DFT results

bilayer with SnS2 on top of Mo0.25W0.75Te2 by r2SCAN+rVV10 with HSE06 band edges (remark: unreliable, as it has next to no gap; this method failed a lab check: barrier for holes) => valence-band offset (Mo0.25W0.75Te2 minus SnS2) 2.456 eV
SrCaGe(100) (Pnma)/ZnTe(110) (F-43m) interface by r2SCAN+rVV10 with HSE06 band edges => valence-band offset (SrCaGe minus ZnTe) 0.71 eV, conduction-band offset (SrCaGe minus ZnTe) -0.46 eV
NbAu2(10-10) (P6/mmm)/CaTe(100) (Fm-3m) interface by r2SCAN+rVV10 => minimum interfacial distance 2.76 angstrom, interface dipole potential 1.18 eV
crystalline W3Mo electrode on HfSiO4, with 7 O/nm² at the interface by r2SCAN with HSE06 band edges (remark: a learned potential made the glass; doubtful) => hole Schottky barrier 3.808 eV